orthorhombic ZrCoKF7 [Cmcm] by PBE+U => a-axis length 6.604 Å, unit-cell parameter b 10.78 Å, unit cell dimension c 8.235 Å